DFT results

1. bare NiSi(010), in the setting Pnma, whose b is the shortest axis, surface Ni atom (bonded to 4 Si, and to N of the adsorbate; 0.2 Å above the adsorbate-free surface's top heavy atom) beside intact adsorbed NF3, coverage 0.89 per nm²: r²SCAN on r²SCAN+rVV10 geometries (remark: the thin slab distorts; the surface is metastable, as it has a lower form; at best metastable, as a reacted form is lower) Bader charge on Ni in the ground state -0.32 e, Bader charge on Ni in the core-hole state, including the charge of the hole 0.04 e
2. bare (110) face of NiAl, surface Ni atom (bonded to 6 Al and 3 Ni, and to S of the adsorbate; 0.2 Å below the adsorbate-free surface's top heavy atom; one of 2 alike) beside reacted SF4 (split into S (on Al and Ni), 2 × F (on Al and Ni) and 2 × F (on Al)), adsorbate coverage of 1.08 per nm²: r²SCAN on r²SCAN+rVV10 geometries (remark: other products may be lower) Bader charge on Ni in the ground state -1.50 e, Bader charge on Ni in the core-hole state, including the charge of the hole -0.77 e